First-principles data

- Rb2Cd2OSe2 in C2/m: HSE06 formation energy from the elements -1.1 eV atom⁻¹
- CaPt₃P in I4mm, No. 107, neutral point defect Pᵢ, 25-atom supercell, elemental reference states: r2SCAN+SOC (remark: doubtful: it includes the strain energy of another functional's geometry) E_form 2.1 eV
- BaAg₂GaGe in P4/nmm, No. 129: PBEsol+D3(BJ) theoretical Eg 0.0 eV
- MgCd6Se6Te in R3m, neutral Te interstitial, 42-atom cell, from the pure elements: SCAN+rVV10 (remark: doubtful: it includes the strain energy of another functional's geometry) E_form 1.8 eV